When Si: the Si(001) surface with 1 B, 1 P and 1 H added, and 1 Si removed, structure 7e01d6 is calculated with PBEsol, the energy referenced to the starting point is -0.23 eV.